{"compound": "amorphous In-Ga mixed oxide with a molar In-to-Ga ratio of 3:1", "system": "O atom (bonded to 2 In and 1 Ga; to 3 In and 1 Ga without the defect; 3.45 Å from the defect) at an O vacancy (charge 0; the missing O was bonded to 3 In and 1 Ga; nearest metals In at 1.9 Å, In at 2.2 Å, In at 2.5 Å, Ga at 3.1 Å and Ga at 3.5 Å)", "method": "LAK on r2SCAN geometries", "remark": "such values missed their lab check; a learned potential made the glass; it may ionize in a larger cell; includes a lasting rearrangement of the glass", "quadrupole coupling C_Q of ¹⁷O [MHz]": 4.12}
{"compound": "Cd2Ba", "space_group": "Imma", "system": "relaxed using the r2SCAN functional, a the shortest axis and c the longest", "method": "DFT-r2SCAN", "ballistic conductance per area (across the (111) plane) [×10¹⁵ S/m²]": 0.262}
{"compound": "breaking of the Si-O bond in a cluster model of SiO2, Si(OH)3-OSiH3, on reaction with NH2O⁻ in the aqueous phase", "system": "microsolvated by 3 extra waters, 1 mol/L etchant, associative route", "method": "DLPNO-CCSD(T)/CBS//B3LYP-D4 plus ωB97M-V/SMD solvation", "remark": "this method missed its lab check", "Gibbs energy barrier at 25 °C (largest rise from the reactants or any minimum reached first) [kJ/mol]": 59.8, "log10 of the Eyring rate per bond in s⁻¹ (25 °C, 1 mol/L of etchant)": 2.3}
{"compound": "amorphous mixed oxide of indium, gallium and zinc in the atomic proportions 1:4:1", "system": "Ga atom (bonded to 4 O; 3.37 Å from the defect) at interstitial H (charge +1; as a hydroxyl; nearest metals Ga at 2.5 Å, In at 2.7 Å, Ga at 2.8 Å, In at 3.1 Å and Ga at 3.2 Å)", "method": "DFT-r2SCAN", "remark": "not checked against measurements; a learned potential made the glass; without the cell's charged background, about 0.2 eV higher per unit of positive charge; with the core hole its sign may differ", "initial-state Ga 1s binding-energy shift (relative to its element's mean in the defect-free film) [eV]": 0.10, "initial-state Ga 1s binding-energy shift (relative to the same atom without the defect) [eV]": 0.08}
{"compound": "lead zirconate titanate 50/50 (Pb2ZrTiO6)", "space_group": "R3m", "system": "Sn_Pb, substitutional 3a site bonded to 9 O, mean bond length at the site 2.77 Å, atoms exchanged with the pure elemental phases", "method": "r2SCAN with HSE06 band edges", "remark": "not checked against measurements", "formation energy with Fermi level in mid gap [eV]": 0.32, "most stable charge with Fermi level in mid gap [e]": 0.00}
{"compound": "adsorbed WF6 on the hydroxylated (001) surface of monoclinic HfO2, with 7.6 bridging OH groups per nm²", "system": "molecular adsorption, coverage 0.95 nm⁻²", "method": "r2SCAN+rVV10", "remark": "not checked against measurements", "adsorption energy (negative if bound) [eV]": -1.63}
{"compound": "non-crystalline Si3N4 with surface concentrations [NH2] = 4.3 nm⁻² and [NH] = 4.3 nm⁻²", "system": "etch step (*N)SiF3 + H2O(g) → *NH + SiF3(OH)(g) (H2O breaking the last Si-N back bond; once the site has reacted with 2 HF; the site also has a dative bond to *NH2), reacting Si initially bonded to three F (1.61, 1.61, 1.63 Å) and two N (1.73, 2.15 Å), breaking the 1.73 Å bond, cell area 1.16 nm²", "method": "transition-state theory on rev-vdW-DF2//r2SCAN+rVV10", "remark": "r2SCAN+rVV10 missed its lab check on barriers; its edge-sharing tetrahedra may be unusually reactive; one patch of a glass that a learned potential made; one site of one small amorphous model; the surface is metastable, as it has a lower form", "log10 of the rate of crossing the barrier in s⁻¹ (from the gas at 1 Torr, per free site, 25 °C)": -10.8, "log10 of the rate of crossing the barrier in s⁻¹ (from the gas at 1 Torr, per free site, 250 °C)": -5.7, "log10 of the rate of crossing the barrier in s⁻¹ (from the gas at 1 Torr, per free site, 600 °C)": -2.8, "log10 of the rate constant of crossing the barrier in s⁻¹ (from the adsorbed state, 25 °C)": -6.9, "log10 of the rate constant of crossing the barrier in s⁻¹ (from the adsorbed state, 250 °C)": 0.7, "log10 of the rate constant of crossing the barrier in s⁻¹ (from the adsorbed state, 600 °C)": 4.7}
{"compound": "one Cr atom on free-standing graphene with a divacancy whose 4 rim atoms are replaced by N and O in turn", "method": "r2SCAN+rVV10", "remark": "this method missed its lab check", "binding energy (at its deepest site, against the free atom, positive if bound) [eV]": 3.74, "energy relative to bulk Cr (at its deepest site) [eV]": 0.01, "energy relative to an adatom on the pristine sheet (at its deepest site) [eV]": -3.32}
{"compound": "gaseous Si(NEtMe)(OMe)2", "system": "name: (ethylmethylamido)dimethoxosilicon", "method": "B2GP-PLYP-D3(BJ)//ωB97X-D3(BJ)", "remark": "not checked against measurements", "vertical ionization energy [eV]": 7.00, "adiabatic ionization energy [eV]": 5.47, "vertical electron affinity [eV]": 0.32, "adiabatic electron affinity [eV]": 1.18, "anion vertical detachment energy [eV]": 2.03}
{"compound": "Ru(0001) (clean surface)", "system": "reaction HfCp(NMe2)3 → C11H22HfN3* + H* (by C-H scission; HfCp(NMe2)3 = (cyclopentadienyl)tris(dimethylamido)hafnium) at a full inhibitor layer of trimethylamine (bound by NMe3 → C3H8N* + ½ H2; 3.2 per nm²), supercell area 1.57 nm², p_gas = 10 Pa", "method": "transition-state theory on r2SCAN+rVV10", "remark": "not checked against measurements; an unconfirmed saddle; assumes that the H is carried off; the inhibitors move aside, over an unknown barrier; with estimated vibrations", "log10 of the net rate per site in s⁻¹, ignoring competing reactions (150 °C)": -12.1, "log10 of the net rate per site in s⁻¹, ignoring competing reactions (250 °C)": -11.1, "log10 of the net rate per site in s⁻¹, ignoring competing reactions (350 °C)": -10.4}
{"compound": "Al3Ru2", "space_group": "I4/mmm", "system": "Al randomly substituted for Ru, c = 3.0/100 per lattice site, or 8% relative to Ru sites only", "method": "DFT-PBEsol", "root-mean-square displacement of the atoms from their lattice sites [Å]": 0.08, "largest principal strain against the perfect crystal at equal volume (in any cell, uncertain by up to 2 points) [%]": 0.6}
{"compound": "sapphire (aluminum(III) oxide)", "system": "Se_O, neutral, defect concentration 1 × 10²⁰ cm⁻³", "method": "HSE06 (partly with r2SCAN force constants) + T-matrix and Boltzmann transport", "remark": "the same calculation in r2SCAN missed its lab check", "lattice thermal conductivity at 300 K (perpendicular to c) [W/(m K)]": 26.5, "lattice thermal conductivity at 300 K (along c) [W/(m K)]": 27.2}
{"compound": "one zirconium atom on free-standing graphene with a six-atom hole (one ring) whose 6 rim atoms each carry one fluorine atom", "method": "RPBE on r2SCAN+rVV10 geometries", "remark": "not checked against measurements; a trap on the path costs more to leave", "barrier to pass through the sheet from where it lands [eV]": 0.32}
{"compound": "Ge–O bond cleavage in Ge(OH)3-OH by HF with H3O⁺ in aqueous solution", "system": "associative route in 1 M pre-associated etchant with 3 extra explicit solvent waters", "method": "PBE0-D3(BJ)/SMD//B3LYP-D4", "remark": "this method missed its lab check; in ωB97M-V/SMD it lies below a neighboring minimum, so is no barrier from that side", "Gibbs energy of the second transition state relative to the separated reactants (H transfer, 25 °C) [kJ/mol]": 14.3}
{"compound": "gaseous FeCpH", "system": "name: (cyclopentadienyl)hydridoiron", "method": "CCSD(T)//ωB97X-D3(BJ)", "remark": "not checked against measurements", "vertical ionization energy [eV]": 8.04, "adiabatic ionization energy (the cation is rearranged) [eV]": 7.94, "vertical electron affinity [eV]": 0.67, "adiabatic electron affinity [eV]": 0.71, "anion vertical detachment energy [eV]": 0.72}
{"compound": "adsorbate-free Mo(110) surface", "system": "ordered monolayer of the phosphonic acid C4H11O3P (R-PO(OH)2 → RPO3* + H2, R = butyl), 4.09 × 10¹⁴ molecules/cm², 2 per cell", "method": "rev-vdW-DF2", "remark": "not checked against measurements", "reaction energy per molecule (from the uncoated surface and the gas, negative if favourable) [eV]": -3.51, "reaction energy per area (from the uncoated surface and the gas, negative if favourable) [eV/nm²]": -14.4, "work function of the uncoated surface [eV]": 4.84}
{"compound": "hydrogen atom adsorbed on the Al/Ni termination of NiAl(110)", "system": "hydrogen coverage of 1.4 nm⁻², most stable position", "method": "r2SCAN+rVV10 on rescaled rev-vdW-DF2 geometries", "remark": "the same calculation in rev-vdW-DF2 missed its lab check on pure metals", "adsorption energy (H taken from gaseous ½ H2, negative if exothermic) [eV]": -0.47}
{"compound": "amorphous mixed oxide of indium, gallium and zinc in the atomic proportions 1:3:6", "system": "O atom (bonded to 4 Zn; 3.84 Å from the defect) at interstitial H (charge +1; as a hydroxyl; nearest metals Zn at 2.5 Å, Zn at 2.7 Å, In at 2.7 Å, Zn at 2.7 Å and Ga at 2.8 Å)", "method": "HSE06 on r2SCAN geometries", "remark": "such values missed their lab check; a learned potential made the glass; includes a lasting rearrangement of the glass", "quadrupole coupling C_Q of ¹⁷O [MHz]": 1.83}
{"compound": "bare W(110)", "system": "(diisopropylamino)silane adsorbed on a full inhibitor layer of aniline (bound by aniline → C6H6N* + ½ H2; 2.0 per nm²), 1.48 nm² cell, gas at 10 Pa", "method": "transition-state theory on optB88-vdW//r2SCAN+rVV10", "remark": "not checked against measurements; with estimated vibrations", "log10 of the equilibrium fractional coverage by the intact molecule, ignoring reactions (250 °C)": 0.0}
{"compound": "gas-phase reaction VCl3(NH2) → VCl3 + NH2", "method": "a collision-limit estimate on CCSD(T)//PBE0-D3(BJ)", "remark": "not checked against measurements; the program warned about an electronic state", "log10 of an upper bound on the high-pressure rate constant in s⁻¹ (200 °C)": -16.4, "log10 of an upper bound on the high-pressure rate constant in s⁻¹ (300 °C)": -10.5, "log10 of an upper bound on the high-pressure rate constant in s⁻¹ (400 °C)": -6.3}
{"compound": "B4 zinc monoxide", "system": "H_O", "method": "DD-RSH-CAM", "remark": "this method missed its lab check", "highest stable charge [e]": 1, "lowest stable charge [e]": 0.00}
{"compound": "amorphous InGaZnO4 of low density (5.24 g/cm³)", "system": "In atom (with a share of the trapped electrons; neighbours O at 2.13, 2.17 and 2.20 Å; nearest metal Zn at 2.58 Å; 2.58 Å from the defect) at interstitial H (charge -1; as a hydroxyl; nearest metals Ga at 2.4 Å, Zn at 2.5 Å, Zn at 2.5 Å, In at 2.6 Å and In at 3.1 Å)", "method": "HSE06 on r2SCAN geometries", "remark": "such values missed their lab check, which had only other elements; a learned potential made the glass; metals trap two of the electrons, and in HSE06 such forms are almost never as stable as charge +1; includes a lasting rearrangement of the glass", "quadrupole coupling C_Q of ¹¹⁵In [MHz]": -358, "field-gradient asymmetry η": 0.56}
{"compound": "gaseous Cr(acac)3", "system": "name: tris(acetylacetonato)chromium", "method": "binary-encounter-Bethe (BEB) theory on Hartree-Fock orbitals with an ωB97M-V threshold", "remark": "not checked against measurements; its ionization threshold is unsure; Hartree-Fock's electronic state may differ from DFT's", "total electron-impact ionization cross section at 50 eV [Å²]": 40.7, "total electron-impact ionization cross section at 70 eV [Å²]": 44.4, "total electron-impact ionization cross section at 100 eV [Å²]": 44.4, "total electron-impact ionization cross section at 200 eV [Å²]": 36.7, "total electron-impact ionization cross section at 500 eV [Å²]": 22.3, "total electron-impact ionization cross section at 1000 eV [Å²]": 13.7}
{"compound": "amorphous In-Zn mixed oxide with a molar In-to-Zn ratio of 1:5", "system": "O atom (bonded to 3 Zn; 3.47 Å from the defect) at an O vacancy (charge 0; the missing O was bonded to 1 In and 3 Zn; nearest metals Zn at 1.7 Å, Zn at 1.8 Å, Zn at 2.1 Å, In at 2.2 Å and Zn at 2.9 Å)", "method": "HSE06 on r2SCAN geometries", "remark": "such values missed their lab check; a learned potential made the glass; it may ionize in a larger cell", "quadrupole coupling C_Q of ¹⁷O [MHz]": 4.30}